Relaxed structures from a DFT study of Si substituting for Al at the metastable form of the coincidence interface of Al-terminated θ-CuAl2(001) with N-terminated WC-type TaN(0001)

They can include metastable forms and reference structures, such as a clean host or a free molecule. Learned potentials proposed many of the starting structures, and made any amorphous part.

A periodic cell (Al69Cu35N60SiTa45), relaxed in r2SCAN with the first 48 atoms held:
210
Lattice="6.0007 6.0007 0 -12.0015 6.0007 0 1.5466 -1.2578 23.6513" pbc="T T T"
Al -7.892 7.924 0.047
Al -6.105 5.568 0.12
Cu -2.652 1.959 0.206
Cu -4.352 3.866 0.343
Cu -5.018 10.538 0.312
Cu 1.978 3.51 0.372
Ta -8.828 6.54 19.531
Ta 0.406 1.334 19.592
Ta -2.414 2.139 19.618
Ta -5.202 2.934 19.637
Ta 2.379 3.336 19.554
Ta -8.042 3.743 19.617
Ta -0.398 4.147 19.63
Ta 4.409 5.306 19.619
Ta -6.038 5.78 19.596
Ta 1.585 6.112 19.632
Ta -4.007 7.711 19.58
Ta -6.847 8.548 19.637
Ta -4.772 10.523 19.595
Ta -3.206 4.921 19.688
Ta -1.187 6.921 19.667
N 3.502 2.132 20.94
N -4.922 4.561 20.943
N -5.625 7.399 20.919
N 1.612 0.13 20.959
N -1.195 0.928 21.035
N -3.982 1.686 20.997
N 0.813 2.938 20.982
N -1.954 3.702 20.976
N 5.672 4.163 21.024
N 2.797 4.888 21.023
N -7.68 5.395 20.961
N 0.007 5.747 20.972
N -2.795 6.582 20.977
N -3.623 9.255 21.001
N -0.79 8.56 21.191
Al 0.096 -0.261 22.008
Al -0.747 2.615 22.022
Al -6.528 4.344 21.976
Al 3.145 6.457 22.017
Al -2.45 8.074 22.05
Al -5.279 8.895 21.996
Al 3.174 0.556 22.096
Al 2.391 3.307 22.133
Cu -4.434 6.116 22.146
Al 0.831 8.003 22.429
Cu -2.296 4.646 22.769
Al 0.194 5.395 22.819
Cu -0.266 2.597 0.239
Cu 0.586 7.701 0.61
Cu 4.328 4.397 0.688
Cu -1.967 4.683 0.67
Cu -8.524 5.163 0.697
Cu -5.389 7.98 0.735
Al -10.368 6.827 1.015
Al 2.286 5.92 1.389
Al -3.909 6.042 1.706
Al -3.272 8.933 1.658
Al -1.07 0.703 1.77
Al -1.292 6.94 2.048
Al 0.14 4.26 2.144
Al -5.926 3.802 2.249
Al -3.096 2.741 2.331
Al -7.174 6.73 2.3
Al -8.902 8.739 2.409
Al -5.987 9.874 2.409
Cu 0.798 1.919 3.034
Cu -8.098 4.606 3.114
Cu -2.134 4.852 3.141
Cu 3.897 4.863 3.186
Cu 0.849 7.579 3.15
Cu -5.089 7.692 3.188
Al -9.248 6.707 4.248
Al -1.184 2.743 4.379
Al 5.907 5.779 4.393
Al -3.094 6.809 4.41
Al 2.895 6.778 4.433
Al -4.16 9.804 4.362
Al -4.229 3.771 4.491
Al 1.766 3.861 4.539
Al -6.082 5.64 4.488
Al -7.249 8.641 4.533
Al -1.172 8.667 4.466
Al -0.113 5.707 4.552
Cu -8.197 4.792 5.524
Cu 0.817 1.749 5.58
Cu -2.168 4.773 5.553
Cu 3.88 4.759 5.646
Cu -5.143 7.767 5.566
Cu 0.85 7.708 5.677
Al -1.223 0.837 6.712
Al 2.887 2.621 6.696
Al -3.091 2.781 6.706
Al -4.224 5.678 6.701
Al -10.242 5.793 6.716
Al -3.167 8.792 6.669
Al -0.178 3.667 6.837
Al -6.212 3.802 6.769
Al -7.179 6.782 6.784
Al -1.247 6.787 6.794
Al -6.227 9.753 6.835
Al 1.924 5.584 6.876
Cu -8.31 4.742 7.997
Cu -2.163 4.75 8.028
Cu -5.094 7.731 8.002
Al 0.927 7.71 8.226
Cu -4.396 3.982 8.665
Cu -2.279 1.952 8.947
Al 0.312 1.451 8.966
Al 4.327 5.321 8.969
Al -8.91 6.863 9.013
Al -4.849 10.475 8.97
Al 2.237 3.47 9.09
Al -6.209 5.719 9.103
Cu -6.736 3.206 9.238
Si -3.528 6.303 9.176
Cu -7.015 8.749 9.191
Cu -3.142 8.674 9.158
Cu -0.265 3.996 9.326
Cu -1.076 6.644 9.314
Cu 1.848 5.891 9.359
Al -0.896 2.589 11.248
Al 3.988 3.738 11.247
Al -9.221 4.923 11.185
Al 5.965 5.775 11.211
Al -7.216 6.962 11.221
Al 0.487 7.289 11.215
Al -2.256 8.027 11.241
Al -5.216 8.967 11.2
Al 1.956 1.746 11.269
Al 1.184 4.538 11.315
Al -1.55 5.248 11.273
Al 3.144 6.605 11.272
Al -6.341 4.147 11.355
Al -4.43 6.065 11.384
N 1.585 0.127 12.325
N -1.214 0.941 12.32
N 5.6 4.145 12.323
N -7.635 5.327 12.307
N -2.784 6.518 12.346
N -5.596 7.36 12.29
N -8.407 8.127 12.334
N -3.595 9.326 12.312
N 0.8 2.918 12.362
N -1.948 3.75 12.404
N -4.859 4.58 12.423
N 2.816 4.911 12.362
N 0.013 5.723 12.395
N 1.973 7.67 12.4
N -0.775 8.512 12.362
Ta 0.384 1.333 13.806
Ta -2.425 2.15 13.778
Ta -5.186 2.929 13.788
Ta 2.401 3.325 13.819
Ta -8.012 3.727 13.802
Ta -0.399 4.127 13.836
Ta -3.204 4.914 13.79
Ta 4.394 5.338 13.807
Ta -6.021 5.745 13.818
Ta 1.6 6.124 13.834
Ta -8.814 6.528 13.793
Ta -1.196 6.926 13.831
Ta -4 7.74 13.8
Ta -6.803 8.539 13.795
Ta -4.808 10.536 13.792
N 1.587 0.13 15.232
N -1.216 0.938 15.242
N -4.01 1.737 15.25
N 3.596 2.132 15.232
N 5.594 4.135 15.235
N -4.81 4.537 15.243
N -7.617 5.329 15.239
N -5.606 7.343 15.24
N -3.608 9.334 15.235
N 0.791 2.928 15.252
N -2.014 3.736 15.251
N 2.801 4.933 15.253
N -0.011 5.739 15.274
N -2.809 6.53 15.251
N -0.803 8.536 15.251
Ta 0.387 1.33 16.695
Ta -2.409 2.133 16.71
Ta -5.207 2.933 16.718
Ta 2.394 3.333 16.694
Ta -8.002 3.725 16.704
Ta -0.411 4.133 16.722
Ta -3.208 4.931 16.724
Ta 4.397 5.334 16.706
Ta -6.006 5.732 16.703
Ta 1.594 6.136 16.722
Ta -8.808 6.528 16.68
Ta -1.205 6.932 16.729
Ta -4.003 7.726 16.7
Ta -6.805 8.534 16.699
Ta -4.806 10.528 16.694
N 1.58 0.133 18.108
N -1.211 0.931 18.132
N 3.589 2.14 18.105
N 0.786 2.93 18.12
N 5.593 4.134 18.135
N 2.801 4.938 18.133
N -7.615 5.333 18.118
N -5.624 7.347 18.119
N -3.606 9.33 18.123
N -4.013 1.74 18.153
N -2.018 3.737 18.16
N -4.812 4.537 18.159
N -0.011 5.74 18.157
N -2.8 6.518 18.159
N -0.807 8.539 18.156

A periodic cell (Al69Cu35N60SiTa45), relaxed in r2SCAN with the first 48 atoms held:
210
Lattice="6.0007 6.0007 0 -12.0015 6.0007 0 1.5466 -1.2578 23.6513" pbc="T T T"
Al -7.892 7.924 0.047
Al -6.105 5.568 0.12
Cu -2.652 1.959 0.206
Cu -4.352 3.866 0.343
Cu -5.018 10.538 0.312
Cu 1.978 3.51 0.372
Ta -8.828 6.54 19.531
Ta 0.406 1.334 19.592
Ta -2.414 2.139 19.618
Ta -5.202 2.934 19.637
Ta 2.379 3.336 19.554
Ta -8.042 3.743 19.617
Ta -0.398 4.147 19.63
Ta 4.409 5.306 19.619
Ta -6.038 5.78 19.596
Ta 1.585 6.112 19.632
Ta -4.007 7.711 19.58
Ta -6.847 8.548 19.637
Ta -4.772 10.523 19.595
Ta -3.206 4.921 19.688
Ta -1.187 6.921 19.667
N 3.502 2.132 20.94
N -4.922 4.561 20.943
N -5.625 7.399 20.919
N 1.612 0.13 20.959
N -1.195 0.928 21.035
N -3.982 1.686 20.997
N 0.813 2.938 20.982
N -1.954 3.702 20.976
N 5.672 4.163 21.024
N 2.797 4.888 21.023
N -7.68 5.395 20.961
N 0.007 5.747 20.972
N -2.795 6.582 20.977
N -3.623 9.255 21.001
N -0.79 8.56 21.191
Al 0.096 -0.261 22.008
Al -0.747 2.615 22.022
Al -6.528 4.344 21.976
Al 3.145 6.457 22.017
Al -2.45 8.074 22.05
Al -5.279 8.895 21.996
Al 3.174 0.556 22.096
Al 2.391 3.307 22.133
Cu -4.434 6.116 22.146
Al 0.831 8.003 22.429
Cu -2.296 4.646 22.769
Al 0.194 5.395 22.819
Cu -0.27 2.603 0.233
Cu 0.588 7.704 0.61
Cu 4.336 4.401 0.698
Cu -1.966 4.693 0.667
Cu -8.522 5.175 0.706
Cu -5.391 7.99 0.738
Al -10.369 6.834 1.024
Al 2.296 5.927 1.414
Al -3.906 6.058 1.704
Al -3.273 8.951 1.667
Al -1.068 0.717 1.79
Al -1.29 6.958 2.049
Al 0.15 4.273 2.135
Al -3.086 2.755 2.33
Al -5.925 3.826 2.259
Al -7.165 6.743 2.306
Al -8.895 8.753 2.409
Al -5.969 9.903 2.428
Cu 0.813 1.935 3.048
Cu -8.094 4.626 3.133
Cu -2.122 4.867 3.133
Cu 0.854 7.606 3.148
Cu 3.912 4.87 3.209
Cu -5.081 7.714 3.19
Al -9.238 6.727 4.247
Al -1.171 2.758 4.373
Al 5.924 5.797 4.421
Al -3.09 6.83 4.416
Al 2.91 6.803 4.418
Al -4.143 9.814 4.395
Al -4.221 3.806 4.484
Al -6.076 5.675 4.509
Al -0.106 5.736 4.547
Al -7.261 8.667 4.54
Al -1.171 8.687 4.485
Al 1.785 3.876 4.557
Cu -8.192 4.821 5.543
Cu -2.161 4.794 5.54
Cu 0.838 1.788 5.608
Cu -5.143 7.805 5.568
Cu 3.872 4.786 5.68
Cu 0.86 7.749 5.678
Al -1.215 0.865 6.718
Al -3.069 2.809 6.694
Al -4.204 5.719 6.704
Al -10.192 5.864 6.738
Al 2.864 2.721 6.835
Al -0.166 3.721 6.789
Al -6.186 3.822 6.781
Al 1.893 5.676 6.817
Al -1.223 6.795 6.828
Al -7.198 6.867 6.809
Al -3.134 8.79 6.756
Al -6.209 9.802 6.812
Cu -2.096 4.72 8.022
Cu -8.244 4.792 7.982
Cu -5.091 7.83 7.998
Al 1.015 7.773 8.255
Cu -4.348 4.063 8.706
Cu -2.254 1.952 8.938
Al 0.337 1.446 8.961
Al 4.268 5.31 8.951
Al -8.876 6.876 9.03
Al -4.946 10.617 8.961
Al -6.148 5.765 9.09
Al -3.338 6.493 9.11
Cu -6.734 3.194 9.216
Si 2.256 3.442 9.225
Cu -7 8.756 9.196
Cu -0.196 3.957 9.304
Cu 1.794 5.831 9.325
Cu -0.872 6.572 9.322
Cu -3.231 8.955 9.295
Al -0.9 2.584 11.24
Al 4.003 3.738 11.247
Al -9.208 4.903 11.19
Al 5.951 5.774 11.218
Al 3.14 6.599 11.246
Al -7.213 6.96 11.222
Al -2.259 8.007 11.228
Al -5.192 8.937 11.182
Al 1.956 1.726 11.266
Al -6.34 4.141 11.34
Al 1.167 4.543 11.323
Al -1.575 5.239 11.254
Al 0.481 7.296 11.251
Al -4.423 6.052 11.362
N -1.218 0.938 12.313
N 3.59 2.128 12.321
N 0.803 2.913 12.347
N 2.813 4.906 12.345
N -7.633 5.324 12.3
N -10.415 6.118 12.319
N -5.597 7.356 12.294
N -3.604 9.326 12.343
N -6.396 10.139 12.318
N -1.949 3.746 12.397
N -4.863 4.577 12.425
N 0.004 5.718 12.398
N -2.784 6.512 12.362
N 1.977 7.665 12.393
N -0.78 8.506 12.359
Ta 0.384 1.33 13.802
Ta -2.426 2.146 13.773
Ta -5.188 2.927 13.787
Ta 2.4 3.322 13.812
Ta -8.012 3.724 13.802
Ta -0.401 4.124 13.833
Ta -3.206 4.91 13.79
Ta 4.392 5.335 13.802
Ta -6.021 5.741 13.814
Ta 1.6 6.12 13.831
Ta -8.815 6.526 13.789
Ta -1.198 6.921 13.834
Ta -4.001 7.735 13.802
Ta -6.804 8.537 13.792
Ta -4.809 10.531 13.792
N 1.587 0.128 15.229
N -1.217 0.936 15.238
N -4.01 1.734 15.247
N 3.595 2.131 15.229
N 0.792 2.925 15.247
N -2.014 3.732 15.249
N 5.593 4.133 15.234
N -4.812 4.534 15.243
N 2.8 4.93 15.249
N -7.618 5.327 15.237
N -5.608 7.341 15.239
N -3.609 9.331 15.237
N -0.012 5.735 15.274
N -2.81 6.526 15.254
N -0.804 8.533 15.252
Ta 0.387 1.328 16.693
Ta -2.409 2.131 16.708
Ta -5.208 2.931 16.717
Ta 2.393 3.331 16.692
Ta -8.002 3.723 16.704
Ta -0.411 4.131 16.72
Ta -3.209 4.928 16.724
Ta 4.396 5.332 16.704
Ta -6.007 5.73 16.702
Ta 1.594 6.134 16.721
Ta -8.809 6.527 16.678
Ta -1.205 6.93 16.73
Ta -4.004 7.723 16.701
Ta -6.806 8.533 16.697
Ta -4.807 10.527 16.694
N 1.58 0.132 18.107
N -1.211 0.93 18.13
N 3.588 2.139 18.104
N 0.786 2.929 18.119
N 5.593 4.133 18.134
N 2.8 4.937 18.131
N -7.615 5.332 18.118
N -5.625 7.347 18.119
N -3.606 9.329 18.124
N -4.013 1.738 18.152
N -2.018 3.735 18.159
N -4.813 4.536 18.158
N -0.01 5.739 18.157
N -2.801 6.516 18.159
N -0.807 8.538 18.156

A periodic cell (Al69Cu35N60SiTa45), relaxed in r2SCAN with the first 48 atoms held:
210
Lattice="6.0007 6.0007 0 -12.0015 6.0007 0 1.5466 -1.2578 23.6513" pbc="T T T"
Al -7.892 7.924 0.047
Al -6.105 5.568 0.12
Cu -2.652 1.959 0.206
Cu -4.352 3.866 0.343
Cu -5.018 10.538 0.312
Cu 1.978 3.51 0.372
Ta -8.828 6.54 19.531
Ta 0.406 1.334 19.592
Ta -2.414 2.139 19.618
Ta -5.202 2.934 19.637
Ta 2.379 3.336 19.554
Ta -8.042 3.743 19.617
Ta -0.398 4.147 19.63
Ta 4.409 5.306 19.619
Ta -6.038 5.78 19.596
Ta 1.585 6.112 19.632
Ta -4.007 7.711 19.58
Ta -6.847 8.548 19.637
Ta -4.772 10.523 19.595
Ta -3.206 4.921 19.688
Ta -1.187 6.921 19.667
N 3.502 2.132 20.94
N -4.922 4.561 20.943
N -5.625 7.399 20.919
N 1.612 0.13 20.959
N -1.195 0.928 21.035
N -3.982 1.686 20.997
N 0.813 2.938 20.982
N -1.954 3.702 20.976
N 5.672 4.163 21.024
N 2.797 4.888 21.023
N -7.68 5.395 20.961
N 0.007 5.747 20.972
N -2.795 6.582 20.977
N -3.623 9.255 21.001
N -0.79 8.56 21.191
Al 0.096 -0.261 22.008
Al -0.747 2.615 22.022
Al -6.528 4.344 21.976
Al 3.145 6.457 22.017
Al -2.45 8.074 22.05
Al -5.279 8.895 21.996
Al 3.174 0.556 22.096
Al 2.391 3.307 22.133
Cu -4.434 6.116 22.146
Al 0.831 8.003 22.429
Cu -2.296 4.646 22.769
Al 0.194 5.395 22.819
Cu -0.267 2.597 0.231
Cu 0.584 7.701 0.614
Cu 4.335 4.39 0.691
Cu -1.971 4.681 0.666
Cu -8.526 5.153 0.698
Cu -5.395 7.981 0.739
Al -10.366 6.825 1.01
Al 2.289 5.918 1.378
Al -3.916 6.044 1.703
Al -3.275 8.923 1.662
Al -1.071 0.701 1.76
Al -1.302 6.928 2.046
Al 0.138 4.262 2.132
Al -5.941 3.79 2.247
Al -3.124 2.718 2.33
Al -7.182 6.722 2.3
Al -8.903 8.734 2.407
Al -5.976 9.878 2.417
Cu 0.796 1.913 3.025
Cu -8.111 4.6 3.122
Cu -2.153 4.83 3.127
Cu 3.898 4.862 3.176
Cu 0.828 7.568 3.168
Cu -5.1 7.689 3.191
Al -9.254 6.701 4.242
Al -1.189 2.729 4.362
Al 5.904 5.769 4.397
Al -3.123 6.777 4.409
Al 2.884 6.768 4.428
Al -4.162 9.777 4.398
Al -4.255 3.753 4.495
Al 1.753 3.857 4.527
Al -6.09 5.645 4.49
Al -0.147 5.688 4.545
Al -7.247 8.629 4.53
Al -1.206 8.649 4.472
Cu -2.191 4.734 5.534
Cu -8.212 4.78 5.529
Cu 0.806 1.746 5.574
Cu 3.867 4.75 5.629
Cu -5.141 7.76 5.582
Cu 0.817 7.684 5.682
Al -1.226 0.825 6.71
Al 2.875 2.624 6.693
Al -3.102 2.732 6.7
Al -4.236 5.656 6.72
Al -10.215 5.812 6.715
Al -0.157 3.671 6.816
Al -6.231 3.799 6.763
Al -1.313 6.736 6.803
Al -7.173 6.794 6.794
Al -3.155 8.765 6.764
Al -6.22 9.787 6.805
Al 1.92 5.572 6.875
Cu -2.148 4.663 8.011
Cu -8.255 4.777 7.992
Cu -5.127 7.809 8.026
Si 0.847 7.693 8.076
Cu -4.367 3.863 8.676
Cu -2.168 2.014 8.947
Al 0.372 1.448 8.952
Al 4.285 5.387 8.992
Al -8.872 6.895 9.006
Al -4.938 10.591 8.959
Al 2.243 3.533 9.075
Al -6.114 5.691 9.086
Al -3.357 6.45 9.106
Cu -7.068 8.82 9.163
Cu -0.717 9.147 9.222
Cu -0.256 3.965 9.322
Cu 1.787 6.015 9.338
Cu -0.873 6.562 9.306
Cu -3.224 8.921 9.286
Al -9.21 4.91 11.182
Al 5.958 5.781 11.222
Al -7.209 6.958 11.203
Al -2.257 8.013 11.23
Al -5.191 8.946 11.176
Al 1.964 1.749 11.262
Al -0.882 2.591 11.259
Al 3.996 3.745 11.252
Al -6.33 4.137 11.34
Al 1.178 4.556 11.299
Al -1.572 5.243 11.261
Al 3.144 6.61 11.273
Al 0.487 7.304 11.263
Al -4.421 6.056 11.366
N -1.213 0.947 12.321
N -7.628 5.324 12.293
N -10.41 6.128 12.314
N -5.595 7.36 12.284
N -8.405 8.131 12.324
N -3.601 9.331 12.339
N -6.395 10.144 12.314
N 0.804 2.923 12.356
N -1.945 3.751 12.404
N -4.859 4.58 12.429
N 2.814 4.92 12.351
N 0.009 5.722 12.399
N -2.777 6.516 12.358
N 1.981 7.678 12.41
N -0.779 8.51 12.365
Ta 0.388 1.335 13.805
Ta -2.422 2.153 13.781
Ta -5.185 2.933 13.793
Ta 2.402 3.328 13.813
Ta -8.011 3.728 13.801
Ta -0.396 4.129 13.836
Ta -3.203 4.915 13.792
Ta 4.396 5.34 13.805
Ta -6.019 5.745 13.812
Ta 1.602 6.126 13.836
Ta -8.811 6.53 13.785
Ta -1.196 6.926 13.835
Ta -3.999 7.74 13.799
Ta -6.801 8.54 13.788
Ta -4.806 10.536 13.789
N 1.59 0.131 15.228
N -1.214 0.94 15.241
N 3.598 2.134 15.227
N 0.794 2.929 15.249
N 5.595 4.136 15.232
N -4.81 4.539 15.244
N -7.616 5.33 15.235
N -5.606 7.344 15.237
N -3.607 9.335 15.235
N -4.008 1.738 15.252
N -2.012 3.737 15.253
N 2.802 4.934 15.251
N -0.009 5.739 15.276
N -2.808 6.53 15.254
N -0.803 8.537 15.254
Ta 0.389 1.33 16.694
Ta -2.407 2.134 16.711
Ta -5.207 2.934 16.719
Ta 2.396 3.333 16.692
Ta -8.001 3.726 16.704
Ta -0.409 4.134 16.722
Ta -3.207 4.931 16.725
Ta 4.398 5.334 16.704
Ta -6.006 5.733 16.701
Ta 1.596 6.136 16.722
Ta -8.807 6.529 16.677
Ta -1.204 6.933 16.731
Ta -4.003 7.726 16.7
Ta -6.804 8.535 16.696
Ta -4.806 10.529 16.692
N 1.581 0.134 18.107
N -1.21 0.931 18.131
N 3.589 2.14 18.104
N 0.787 2.93 18.119
N 5.594 4.134 18.134
N 2.802 4.938 18.132
N -7.615 5.334 18.118
N -5.624 7.348 18.118
N -3.605 9.33 18.123
N -4.012 1.74 18.154
N -2.017 3.737 18.16
N -4.812 4.538 18.159
N -0.01 5.74 18.158
N -2.8 6.518 18.159
N -0.807 8.54 18.156

A periodic cell (Al69Cu35N60SiTa45), relaxed in r2SCAN with the first 48 atoms held:
210
Lattice="6.0007 6.0007 0 -12.0015 6.0007 0 1.5466 -1.2578 23.6513" pbc="T T T"
Al -7.892 7.924 0.047
Al -6.105 5.568 0.12
Cu -2.652 1.959 0.206
Cu -4.352 3.866 0.343
Cu -5.018 10.538 0.312
Cu 1.978 3.51 0.372
Ta -8.828 6.54 19.531
Ta 0.406 1.334 19.592
Ta -2.414 2.139 19.618
Ta -5.202 2.934 19.637
Ta 2.379 3.336 19.554
Ta -8.042 3.743 19.617
Ta -0.398 4.147 19.63
Ta 4.409 5.306 19.619
Ta -6.038 5.78 19.596
Ta 1.585 6.112 19.632
Ta -4.007 7.711 19.58
Ta -6.847 8.548 19.637
Ta -4.772 10.523 19.595
Ta -3.206 4.921 19.688
Ta -1.187 6.921 19.667
N 3.502 2.132 20.94
N -4.922 4.561 20.943
N -5.625 7.399 20.919
N 1.612 0.13 20.959
N -1.195 0.928 21.035
N -3.982 1.686 20.997
N 0.813 2.938 20.982
N -1.954 3.702 20.976
N 5.672 4.163 21.024
N 2.797 4.888 21.023
N -7.68 5.395 20.961
N 0.007 5.747 20.972
N -2.795 6.582 20.977
N -3.623 9.255 21.001
N -0.79 8.56 21.191
Al 0.096 -0.261 22.008
Al -0.747 2.615 22.022
Al -6.528 4.344 21.976
Al 3.145 6.457 22.017
Al -2.45 8.074 22.05
Al -5.279 8.895 21.996
Al 3.174 0.556 22.096
Al 2.391 3.307 22.133
Cu -4.434 6.116 22.146
Al 0.831 8.003 22.429
Cu -2.296 4.646 22.769
Al 0.194 5.395 22.819
Cu -0.267 2.598 0.229
Cu 0.592 7.7 0.609
Cu 4.345 4.386 0.699
Cu -1.965 4.687 0.665
Cu -8.521 5.158 0.709
Cu -5.383 7.983 0.743
Al -10.36 6.83 1.009
Al 2.305 5.922 1.391
Al -3.908 6.043 1.715
Al -3.268 8.935 1.681
Al -1.056 0.703 1.768
Al 0.158 4.273 2.129
Al -1.286 6.954 2.051
Al -3.082 2.749 2.326
Al -5.933 3.804 2.25
Al -7.16 6.727 2.307
Al -8.881 8.738 2.409
Al -5.954 9.888 2.429
Cu 0.821 1.927 3.032
Cu -8.093 4.612 3.147
Cu -2.11 4.854 3.125
Cu 0.866 7.588 3.147
Cu 3.919 4.865 3.186
Cu -5.08 7.699 3.211
Al -9.216 6.709 4.257
Al -1.158 2.746 4.368
Al 5.933 5.781 4.4
Al -3.074 6.815 4.406
Al 2.916 6.784 4.421
Al -4.138 9.79 4.427
Al -4.213 3.79 4.472
Al 1.785 3.877 4.535
Al -6.07 5.659 4.512
Al -0.095 5.722 4.548
Al -7.226 8.641 4.536
Al -1.163 8.663 4.479
Cu -2.135 4.769 5.525
Cu 0.846 1.761 5.574
Cu -8.171 4.784 5.564
Cu 3.892 4.774 5.645
Cu -5.119 7.772 5.609
Cu 0.875 7.719 5.675
Al -1.199 0.852 6.702
Al 2.912 2.648 6.705
Al -3.065 2.799 6.682
Al -4.167 5.695 6.668
Al -10.195 5.824 6.722
Al -0.139 3.676 6.83
Al -6.177 3.794 6.752
Al -7.157 6.809 6.818
Al -1.214 6.772 6.821
Al -3.14 8.774 6.809
Al -6.199 9.791 6.808
Al 1.933 5.628 6.873
Cu -2.135 4.713 8.003
Cu -8.233 4.822 8.021
Cu -5.16 7.788 8.07
Al 1.009 7.818 8.243
Cu -4.457 4.174 8.686
Cu -2.255 1.986 8.931
Al 0.315 1.462 8.975
Al 4.254 5.38 8.971
Al -8.919 6.918 9.013
Al -4.967 10.636 8.969
Al 2.212 3.503 9.089
Al -3.338 6.497 9.106
Cu -6.758 3.226 9.21
Si -6.223 5.789 9.168
Cu -7.101 8.859 9.152
Cu -0.276 3.976 9.33
Cu -0.871 6.589 9.318
Cu -3.265 8.961 9.31
Cu 1.782 5.919 9.361
Al -9.222 4.909 11.188
Al 5.944 5.783 11.229
Al -7.234 6.975 11.192
Al -2.252 8.004 11.216
Al -5.2 8.947 11.175
Al 1.954 1.746 11.27
Al -0.895 2.591 11.259
Al 3.98 3.744 11.253
Al -6.349 4.128 11.342
Al 1.172 4.539 11.318
Al -1.574 5.244 11.258
Al 3.137 6.601 11.27
Al 0.484 7.292 11.256
Al -4.402 6.058 11.358
N 1.582 0.125 12.318
N -1.223 0.946 12.324
N 3.588 2.13 12.333
N 5.597 4.142 12.314
N -7.633 5.328 12.277
N -5.604 7.353 12.261
N -3.61 9.331 12.346
N 0.795 2.919 12.367
N -1.952 3.751 12.407
N -4.869 4.583 12.409
N 2.809 4.914 12.364
N 0.004 5.719 12.401
N -2.78 6.518 12.366
N 1.975 7.671 12.404
N -0.783 8.504 12.36
Ta 0.381 1.333 13.808
Ta -2.429 2.151 13.781
Ta -5.191 2.931 13.787
Ta 2.397 3.325 13.82
Ta -8.016 3.727 13.797
Ta -0.403 4.128 13.839
Ta -3.21 4.915 13.789
Ta 4.39 5.338 13.809
Ta -6.025 5.746 13.803
Ta 1.597 6.123 13.838
Ta -8.817 6.529 13.786
Ta -1.2 6.924 13.836
Ta -4.005 7.739 13.795
Ta -6.807 8.538 13.788
Ta -4.812 10.534 13.791
N 1.586 0.13 15.23
N -1.219 0.939 15.244
N 3.594 2.132 15.229
N 5.591 4.134 15.234
N -4.815 4.538 15.239
N -7.619 5.329 15.232
N -5.61 7.342 15.234
N -3.611 9.333 15.233
N -4.013 1.738 15.251
N 0.789 2.928 15.253
N -2.018 3.736 15.253
N 2.798 4.933 15.255
N -0.014 5.739 15.277
N -2.813 6.529 15.252
N -0.807 8.536 15.251
Ta 0.386 1.329 16.696
Ta -2.411 2.133 16.711
Ta -5.21 2.934 16.717
Ta 2.392 3.332 16.695
Ta -8.004 3.726 16.702
Ta -0.413 4.133 16.723
Ta -3.211 4.931 16.724
Ta 4.395 5.333 16.706
Ta -6.008 5.732 16.698
Ta 1.592 6.136 16.723
Ta -8.81 6.528 16.677
Ta -1.207 6.933 16.731
Ta -4.006 7.725 16.699
Ta -6.807 8.533 16.696
Ta -4.808 10.528 16.693
N 1.58 0.133 18.108
N -1.212 0.931 18.132
N 3.588 2.139 18.105
N 0.785 2.93 18.121
N 5.593 4.133 18.134
N 2.8 4.938 18.133
N -7.615 5.333 18.117
N -5.625 7.347 18.118
N -3.606 9.33 18.123
N -4.014 1.74 18.154
N -2.019 3.737 18.16
N -4.814 4.537 18.158
N -0.012 5.74 18.158
N -2.802 6.518 18.159
N -0.808 8.54 18.156
